With r²SCAN on HSE06 geometries, we obtain for vanadium (V, which isn't a vacancy) on Si's site in 4H-SiC (P63mc) (4H polytype, charge 0, spin 1/2, on the quasi-cubic site of Si, about Cs symmetry, nucleus: V with 4 C at 1.95 to 1.99 Å, part of the defect and with the most spin) (remark: not checked against measurements) an eQV_zz/h (⁵¹V) of -6.59 MHz. With HSE06, we obtain for a vanadium substitutional on hafnium in hafnon (HfSiO4) (charge -1, spin 1, about Cs symmetry, nucleus: V with 7 O at 2.01 to 2.28 Å, part of the defect and with the most spin) (remark: not checked against measurements) an eQV_zz/h (⁵¹V) of 8.29 MHz and a quadrupole asymmetry parameter of 0.67. With HSE06, we obtain for vanadium (V, which isn't a vacancy) on Ge's site in rutile GeO2 (P42/mnm) (charge -1, spin 1, about D2h symmetry, nucleus: V with 6 O at 1.97 Å, part of the defect and with the most spin) (remark: not checked against measurements) an eQV_zz/h (⁵¹V) of 10.1 MHz and a quadrupole asymmetry parameter of 0.09.